| crystal | symmetry | system | method | remark | result |
|---|---|---|---|---|---|
| beta-silicon nitride | - | vacancy–vacancy complex (VN–VSi), 3-coordinate N site, mean N–Si bond length 1.73 Å, spin-only moments 1 μB (charge 0) and 0 μB (charge -1), charge -1 in a higher-lying local minimum | HISS | - | mass-weighted atomic displacement between the relaxed 0 and -1 charge states 1.33 amu^½ Å; peak atomic displacement for the 0/-1 charge-state pair 0.14 Å |
| Ge (germanium) | - | carbon–vacancy complex (CGe–VGe), spin-polarized, total moment 0 μB at charge state 0 and 1 μB at charge state -1 | HISS | the spin is unsure; may be a broken-symmetry spin state | mass-weighted atomic displacement between the relaxed 0 and -1 charge states 3.62 amu^½ Å; peak atomic displacement for the 0/-1 charge-state pair 0.32 Å |
| diamond (carbon) | - | beryllium substitutional (BeC), spin-polarized, total moment 2 μB at charge state 0 and 1 μB at charge state -1 | DD-r2SCAN | the spin is unsure | mass-weighted atomic displacement between the relaxed 0 and -1 charge states 0.44 amu^½ Å; peak atomic displacement for the 0/-1 charge-state pair 0.09 Å |
| Si (silicon) | - | platinum–tin complex (PtSi–SnSi), spin-polarized, total moment 1 μB at charge state +1 and 0 μB at charge state 0 | HISS | the spin is unsure | mass-weighted atomic displacement between the relaxed +1 and 0 charge states 2.35 amu^½ Å; peak atomic displacement for the +1/0 charge-state pair 0.11 Å |
| 4H-silicon carbide | P63mc, No. 186 | oxygen in an interstitial position (O_i), spin state with total moment 1 μB for defect charge +1 and 0 μB for defect charge 0, metastable form of the defect at charge 0 | HISS | - | mass-weighted atomic displacement between the relaxed +1 and 0 charge states 3.64 amu^½ Å; peak atomic displacement for the +1/0 charge-state pair 0.46 Å |
| an O vacancy near the interface of amorphous Al2O3 on amorphous SiO2 | - | 0.6 Å into the amorphous Al2O3 from interface 1, at a site bonded to 1 Al + 1 Si | HSE06 | one site in one model; a lower structure may be missing; this method missed its lab check; includes rebonding | ΔQ between the relaxed geometries of charge states +2 and 0 12.3 amu^½ Å |
| H interstitial near the o-Hf0.5Zr0.5O2(100)/a-SiO2 interface | - | d = 2.8 Å from interface 2 into a-SiO2, bonding: 1 O (q = +1), 1 Si + 1 Zr (q = -1) | HSE06 | one site in one model; a metastable level; its depth differs with its charge; this method missed its lab check; includes rebonding | ΔQ between the relaxed geometries of charge states +1 and 0 6.2 amu^½ Å |
| monoclinic hafnium oxide | P21/c, No. 14 | lithium atom occupying a hafnium lattice site (LiHf), spin-polarized, total moment 2 μB at charge state +1 and 1 μB at charge state 0 | r2SCAN | the same atoms are lower as another defect; one charge would lose its carrier to a band | mass-weighted atomic displacement between the relaxed +1 and 0 charge states 2.40 amu^½ Å; peak atomic displacement for the +1/0 charge-state pair 0.28 Å |
| monoclinic InGaZnO4 (IGZO) | P2/m, No. 10 | vacancy–vacancy complex (VIn–VO), cation-ordered, In site with 6 O neighbours (mean 2.19 Å) and O site with 3 In + 1 Zn neighbours (mean 2.12 Å), moment 1 μB in charge state +2 and 2 μB in charge state +1, metastable configuration at charge +1 | r2SCAN | one charge is never the lowest (negative U); a lower electronic state was found; one charge would lose its carrier to a band | mass-weighted atomic displacement between the relaxed +2 and +1 charge states 4.55 amu^½ Å; peak atomic displacement for the +2/+1 charge-state pair 0.38 Å |
| monoclinic gallium oxide | - | lithium atom occupying a gallium lattice site (LiGa), 6-coordinate Ga site, mean Ga–O bond length 2.00 Å, spin-only moments 1 μB (charge -1) and 0 μB (charge -2), charge -1 in a higher-lying local minimum | HISS | - | mass-weighted atomic displacement between the relaxed -1 and -2 charge states 2.34 amu^½ Å; peak atomic displacement for the -1/-2 charge-state pair 0.19 Å |
| V_N near the Si3N4/Al0.25Ga0.75N interface on the polar faces of Al0.25Ga0.75N | - | Si3N4/Al0.25Ga0.75N interface #2 (N-polar, (000-1)), 4.0 Å on the amorphous Si3N4 side, bonded to 3 Si | HSE06 | one site in one model; a metastable level; not converged with the cell's size; this method missed its lab check; includes rebonding | ΔQ between the relaxed geometries of charge states +3 and +2 10.5 amu^½ Å |
| wurtzite GaN | P63mc | interstitial W, net spin 2 μB at charge +2 and 1 μB at charge +1, in a metastable form at charge +1 | r2SCAN | - | mass-weighted atomic displacement between the relaxed +2 and +1 charge states 2.28 amu^½ Å; peak atomic displacement for the +2/+1 charge-state pair 0.17 Å |
| α-quartz silica | - | hafnium–hydrogen complex (Hf_Si–H_i), spin state with total moment 1 μB for defect charge 0 and 0 μB for defect charge -1, metastable form of the defect at charge 0 | r2SCAN | one charge is never the lowest (negative U) | mass-weighted atomic displacement between the relaxed 0 and -1 charge states 4.58 amu^½ Å; peak atomic displacement for the 0/-1 charge-state pair 1.02 Å |
| O-vacancy defect near the interface of an amorphous HfO2 film on amorphous In3GaZn2O8 | - | a-In3GaZn2O8 side, 3.9 Å from interface 2, site with 4 In nearest neighbors | HSE06 | one site in one model; one charge is only metastable; the glass itself may hold the carrier; the defect moves or rebonds away from this site; not converged with the cell's size; a lower structure may be missing; this method missed its lab check; includes rebonding | ΔQ between the relaxed geometries of charge states +2 and 0 24.1 amu^½ Å |
| hexagonal lanthanum oxide | - | manganese atom occupying a lanthanum lattice site (MnLa), spin-polarized, total moment 2 μB at charge state +4 and 1 μB at charge state +3 | r2SCAN | the spin is unsure; may be a broken-symmetry spin state; one charge would lose its carrier to a band | mass-weighted atomic displacement between the relaxed +4 and +3 charge states 3.38 amu^½ Å; peak atomic displacement for the +4/+3 charge-state pair 0.28 Å |
| HfZrO4 | Pc | Mg on Hf's site, net spin 0 μB at charge 0 and 1 μB at charge -1 | HISS | the same atoms are lower as another defect; one charge is never the lowest (negative U) | mass-weighted atomic displacement between the relaxed 0 and -1 charge states 5.65 amu^½ Å; peak atomic displacement for the 0/-1 charge-state pair 0.99 Å |
| vacant N site near the junction of Si4O5N2 with the (001) surface of Si | - | a-Si4O5N2 side, 4.1 Å from interface 1, site with 3 Si nearest neighbors | HSE06 | one site in one model; a metastable level; the defect moves or rebonds away from this site; this method missed its lab check; includes rebonding | ΔQ between the relaxed geometries of charge states 0 and -1 19.5 amu^½ Å |
| sapphire (alumina) | - | sulfur atom occupying an oxygen lattice site (SO), spin-polarized, total moment 1 μB at charge state +5 and 0 μB at charge state +4 | HISS | it has rearranged away from the named sites; an unsure charge correction | mass-weighted atomic displacement between the relaxed +5 and +4 charge states 2.25 amu^½ Å; peak atomic displacement for the +5/+4 charge-state pair 0.27 Å |
| O_i point defect near the interface of a-Al2O3 on a-InGa3Zn2O8 | - | site in a-Al2O3 at 2.9 Å from interface no. 2, bound to 2 O in the +2 state and to 3 Al in the -2 state | HSE06 | one site in one model; a metastable level; the glass itself may hold the carrier; this method missed its lab check; includes rebonding | ΔQ between the relaxed geometries of charge states 0 and -1 5.4 amu^½ Å |
| extra O atom at an interstitial site near the SiO2/Si3N4 interface | - | 2.9 Å from interface 1 in a-Si3N4, bonded to 2 Si for q = +1 and to 2 Si for q = -2 | HSE06 | one site in one model; includes a wider rearrangement of the stack; this method missed its lab check; includes rebonding | ΔQ between the relaxed geometries of charge states 0 and -2 13.9 amu^½ Å |
| ZnO (zinc oxide) | - | vacancy–hydrogen complex (V_O–H_i), spin state with total moment 0 μB for defect charge +3 and 1 μB for defect charge +2, metastable form of the defect at charge +3 | DD-r2SCAN | one charge is never the lowest (negative U); the pair isn't bound at some charges | mass-weighted atomic displacement between the relaxed +3 and +2 charge states 6.90 amu^½ Å; peak atomic displacement for the +3/+2 charge-state pair 0.65 Å |
| baddeleyite (zirconia) | - | mercury atom occupying a zirconium lattice site (HgZr), spin-polarized, total moment 0 μB at charge state +2 and 1 μB at charge state +1 | HISS | - | mass-weighted atomic displacement between the relaxed +2 and +1 charge states 3.02 amu^½ Å; peak atomic displacement for the +2/+1 charge-state pair 0.18 Å |
| AlN (aluminum nitride) | - | ruthenium atom occupying an aluminum lattice site (RuAl), spin-polarized, total moment 0 μB at charge state +1 and 1 μB at charge state 0 | DD-r2SCAN | - | mass-weighted atomic displacement between the relaxed +1 and 0 charge states 1.17 amu^½ Å; peak atomic displacement for the +1/0 charge-state pair 0.16 Å |
| zinc-blende Si0.5Ge0.5 | F-43m, No. 216 | platinum atom occupying a silicon lattice site (PtSi), chemically ordered alloy, total spin moment of 2 μ_B in the 0 charge state and 1 μ_B in the -1 charge state | HISS | the same atoms are lower as another defect; the spin is unsure | mass-weighted atomic displacement between the relaxed 0 and -1 charge states 3.34 amu^½ Å; peak atomic displacement for the 0/-1 charge-state pair 0.16 Å |
| O-vacancy defect near the interface of an amorphous ZrO2 film on amorphous Al2O3 | - | at a depth of 0.1 Å in amorphous Al2O3 from interface 1, with 1 Al and 2 Zr nearest neighbors | HSE06 | one site in one model; the glass itself may hold the carrier; the defect moves or rebonds away from this site; this method missed its lab check; includes rebonding | ΔQ between the relaxed geometries of charge states +1 and -1 10.7 amu^½ Å |
| bixbyite In2O3 | Ia-3 | Bi on In's site, on the In site with 6 O neighbours at a mean 2.19 Å, net spin 1 μB at charge +1 and 0 μB at charge 0 | DD-r2SCAN | - | mass-weighted atomic displacement between the relaxed +1 and 0 charge states 1.45 amu^½ Å; peak atomic displacement for the +1/0 charge-state pair 0.11 Å |
| interstitial H near the interface of SiO2 on Si0.75Ge0.25(001) strained to Si | - | Si0.75Ge0.25 side of interface 2, 0.9 Å in, coordinated by 2 Si when charged +1 and by 1 Si when charged -1 | HSE06 | one site in one model; a metastable level; this method missed its lab check; includes rebonding | ΔQ between the relaxed geometries of charge states 0 and -1 6.8 amu^½ Å |
| an N vacancy near the interface of SiO2 on the polar faces of GaN | - | 5.9 Å into the GaN from interface 2, the N face, (000-1), of GaN against SiO2, at a site bonded to 4 Ga | HSE06 | one site in one model; not converged with the cell's size; an unsure charge correction; this method missed its lab check; includes rebonding | ΔQ between the relaxed geometries of charge states +3 and +1 10.8 amu^½ Å |
| interstitial H near the interfaces of the HfO2/SiO2 stack on Si(110) | - | 2.7 Å into the amorphous SiO2 from interface 3, the second interface of SiO2 with HfO2, bonded to 1 O at charge +1, bonded to 2 Hf at charge -1 | HSE06 | one site in one model; one charge is only metastable; its depth differs with its charge; this method missed its lab check; includes rebonding | ΔQ between the relaxed geometries of charge states +1 and 0 8.5 amu^½ Å |